Simulation summary

r2SCAN+U gives Nd4NiMn3O12 (P-1) a density of 7.04 g cm⁻³ and an E_compound − E_competing phases of 3 meV/atom. Boltzmann equation in PET-MAD, on a structure that the potential relaxed and DFT didn't predicts that GaSbO4 (Cmmm, No. 65) (temperature: 300) has a relative coherence contribution to the lattice thermal conductivity at room temperature (BTE, machine-learned potential) of 0.76 %, a four-phonon scattering fraction for heat-carrying phonons at room temperature (BTE, MLIP) of 4.8 %, a Λ50 at room temperature (phonon BTE, MLIP) of 57.2 nm, an aa component of the lattice thermal conductivity tensor at room temperature (phonon Boltzmann equation, ML interatomic potential) of 33.65 W/m-K, a MLIP-based phonon thermal conductivity in the b direction at room temperature from Boltzmann transport theory of 17.68 W/m-K and a lattice thermal conductivity along the c axis at room temperature (BTE, MLIP) of 40.17 W/m-K. r2SCAN+rVV10 predicts that a (111)-oriented surface of In3S4 (indium sulfide) (Fd-3m, No. 227) has a surface energy per unit area of 0.16 J m⁻². r2SCAN+rVV10 predicts that Tl4SrPbTi2S8 (P2) has a pressure coefficient of the mean refractive index of 45.61 10⁻³ per GPa, a maximum acousto-optical figure of merit n⁶p²/(ρv³) for longitudinal sound waves of 127.27 10⁻¹⁵ s³/kg and a Brillouin figure (n⁷p²/ρv)_max of 2009 10⁻⁹ m² s/kg.